Computed values

4H-SiC, Au$_\text{i}$, polytype 4H, defect charge +1, defect conc. 1E20/cm3, excl. free-carrier scattering | r²SCAN + T-matrix and Boltzmann transport (remark: this method missed its lab check on dopants that give free carriers; the defect's scattering is probably a little low; rough, as a distortion around the defect is nearly unstable; its structure depends on the supercell's size) | κ$_{lat}$ perpendicular to c at room temperature: 101 W/(m K) | lattice contribution to the thermal conductivity in the c direction at room temperature: 95.1 W/(m K)
ZnInGaO$_{4}$ in R3m, Ca$_\text{In}$, ordered model, q = -1, n$_{def}$ = 1×10²⁰ cm⁻³, without phonon-carrier scattering | HSE06 (partly with r²SCAN force constants) + T-matrix and Boltzmann transport (remark: the same calculation in r2SCAN missed its lab check on dopants that give free carriers; the defect's scattering is probably a little low; the real, disordered material conducts heat much less well) | lattice contribution to the thermal conductivity in the c direction at room temperature: 16.9 W/(m K)
ZnO, Sr$_\text{Zn}$, defect charge q = 0, n$_{def}$ = 1 × 10^20 cm^-3, orientation-averaged | r²SCAN + T-matrix and Boltzmann transport (remark: this method missed its lab check) | lattice contribution to thermal conductivity at room temperature including boundary scattering with L$_{b}$ = 20 nm: 9.32 W/(m K) | lattice contribution to thermal conductivity at room temperature including boundary scattering with L$_{b}$ = 100 nm: 16.0 W/(m K) | lattice contribution to thermal conductivity at room temperature including boundary scattering with L$_{b}$ = 1000 nm: 22.6 W/(m K)